| Formula | Symmetry | Method | Electronic DOS at the Fermi energy [per eV per atom] |
|---|---|---|---|
| Ca4Mg3Al | P4/mmm | r²SCAN | 0.65 |
| BaAg4Sb3 | P4/mmm | r²SCAN+rVV10 | 0.30 |
| Ti3RhN | Pm-3m | r²SCAN | 0.66 |
| K2PuHfTe4 | P2/m | r²SCAN+rVV10 | 0.47 |